Formula	System	Method	Remark	C_Q(²H) [MHz]	Quadrupolar asymmetry parameter ηQ
amorphous indium gallium oxide with an atomic In:Ga ratio of 1:2	H atom (neighbours Ga at 1.57 Å (which has 4 O); nearest O at 2.42 and 2.69 Å; H at 2.04 Å) at an O vacancy holding two H (charge 0; as two H on metals; the missing O was bonded to 1 In and 2 Ga; nearest metals Ga at 2.0 Å, Ga at 2.2 Å, In at 2.3 Å, Ga at 2.8 Å and Ga at 3.5 Å)	DFT-r2SCAN	such values missed their lab check, which had only other elements; a learned potential made the glass	0.072	0.07